Calculations on Cu5Pt6Si (#71) with r2SCAN meta-GGA yield an interband ε2 (3 eV) of 12 and an interband ε2 (5 eV) of 6.0.